Calculated properties

| crystal | symmetry | case | theory | remark | result |
|---|---|---|---|---|---|
| trigonal CoPt₂Ni₂Si₄ | P3m1, #156 | - | HSE06 | - | density of states within about 0.2 eV of the Fermi energy 0.325 states/eV per atom |
| triclinic In₅AlN₅As | P1, #1 | Ga substituting for In (GaIn) (site 3 of 5), 1/10 substitution | r2SCAN+D3(BJ) | - | substitution energy E_sub 0.0 eV |
| Cd2Zn2S3Te | R3m | (11-20) surface, 6.1 Å film | PBEsol | - | ionization energy 5.7 eV |
| beta-KSiH3 | Pnma | Ge substituting for Si, 1 in 8 | HSE06 | - | substitution energy E_sub 0.1 eV |
| monoclinic CsC₂O₂ | C2/m, #12 | neutral H interstitial defect (Hᵢ), 40-atom cell, μi = μi(pure element) | PBEsol | - | defect formation energy 1.5 eV |
| (100) tetragonal ZrMnPt₂ surface | I-4m2, #119 | 7.8 Å thick layer | r2SCAN | - | net magnetization 1.0 μB/atom |
| tetragonal Ti₂NiZn₅ | I4/mmm, #139 | - | r2SCAN | - | bulk modulus B0 124 GPa |
| rhombohedral Hf₂Nb₂VC₅ | R-3m, #166 | Ta substituting for Nb (Ta_Nb), 1/8 substitution | PET-OMat-S (machine-learned potential) | - | substitution energy E_sub -0.3 eV |
| KNa2YI6 | R3 | neutral Na vacancy (site 1 of 2), 30-atom cell, from the pure elements | LDA | doubtful: it includes the strain energy of another functional's geometry | defect formation energy 3.6 eV |
| hexagonal VNbCSn | P-6m2, #187 | - | r2SCAN+rVV10 | - | density of states within about 0.4 eV of the Fermi energy 0.628 states/eV per atom |
| monoclinic ordered Sn₀.₆Ge₀.₄ | Cm, #8 | neutral Sn monovacancy (VSn) (site 2 of 6), calculated in a cell of 30 atoms | r2SCAN+SOC | - | density of states within about 0.4 eV of the Fermi energy 0.265 states/eV per atom |
| monoclinic Sb₃O₄Cl | P2/c, #13 | neutral Sb monovacancy (VSb) (3-fold site), 32-atom cell, μi = μi(pure element) | PET-OMat-S (machine-learned potential) | - | defect formation energy 3.4 eV |
| monoclinic Y₂AuZn₅ | P2₁/m, #11 | - | PBEsol | - | density of states within about 0.4 eV of the Fermi energy 0.538 states/eV per atom |
| SrAg2GeSi | I4mm | (100) surface, 4.4 Å film | LDA | doubtful: it includes the strain energy of another functional's geometry | surface formation energy 1.1 J/m2 |
| TaPt2 | I4/mmm | Co substituting for Pt, 1 in 18 | PET-OMat-S (machine-learned potential) | - | substitution energy E_sub 1.0 eV |
| monoclinic Li₂MgSnS₄ | Pc, #7 | - | PBEsol | - | average volume per atom 22 Å^3/atom |
| TiVFeCo | F-43m | neutral Co-on-V antisite, 32-atom cell | r2SCAN | doubtful | average outward breathing displacement of the defect's nearest neighbours -0.013 Å; greatest distance moved by any host atom 0.061 Å |
| monoclinic Co₅NiAg₂ | Cm, #8 | Au substituting for Ag (AuAg) (next to 2 Ag and 11 Co), 1/6 substitution | r2SCAN | doubtful: it includes the strain energy of another functional's geometry | substitution energy E_sub -0.5 eV |
| (010) orthorhombic CaPtSi surface | Pnma, #62 | 6.5 Å thick layer | rev-vdW-DF2 | - | surface formation energy 1.2 J/m2 |
| orthorhombic GdMnGe₂O₇ | Cmme, #67 | Se substituting for O (SeO) (next to 2 Ge), 1/28 substitution | HSE06 | doubtful | theoretical widest DOS gap near the Fermi level EF 1.948 eV |
| (0001) hexagonal CrCo₃ surface | P6₃/mmc, #194 | 7.8 Å thick layer | PBEsol | doubtful | net magnetization 0.3 μB/atom |
| Ba3Cr2S6 | R-3c | - | AM05 | not the ground state | maximum site-projected spin moment 3.129 μB |
| tetragonal Ni₆Co₈AlRu | I4/mmm, #139 | - | PET-OMat-S (machine-learned potential) | - | average volume per atom 11 Å^3/atom |
| (010) orthorhombic Nb₁₁Mo surface | Cmmm, #65 | 13.8 Å thick layer | r2SCAN | - | surface formation energy 2.2 J/m2 |
| Rb2CuF5 | P4/mmm | - | PBEsol+SOC | - | maximum site-projected spin moment 0.882 μB; maximum absolute site-resolved orbital moment m_orb 0.082 μB |
| monoclinic SrZnBiSb | C2/m, #12 | neutral Sr monovacancy (VSr), 32-atom cell, μi = μi(pure element) | PBEsol | doubtful | defect formation energy 3.1 eV |
| (010) monoclinic BiSO₃F surface | P2₁/m, #11 | 14.2 Å thick layer | PBEsol | - | electron affinity 3.3 eV |
| (100) tetragonal BeCu₂Br₄ surface | I-42m, #121 | 11.2 Å thick layer | LDA | - | electron affinity 3.9 eV |
| Pt9AuCu2 | P4/mmm | neutral Pt vacancy (site 4 of 4), 48-atom cell | r2SCAN | - | density of states within about 0.4 eV of the Fermi energy 0.853 states/eV per atom |
| LiReO3 | R3c | neutral Re-on-Li antisite, 40-atom cell | r2SCAN | - | density of states within about 0.4 eV of the Fermi energy 0.452 states/eV per atom |
| (100) tetragonal BaCuGa₃ surface | I4mm, #107 | 4.4 Å thick layer | HSE06 | - | work function φ 3.3 eV |
| tetragonal MgRhCu₂ | P4/mmm, #123 | neutral Cu monovacancy (VCu), calculated in a cell of 32 atoms | r2SCAN | - | average outward breathing displacement of the defect's nearest neighbours -0.015 Å; greatest distance moved by any host atom 0.125 Å |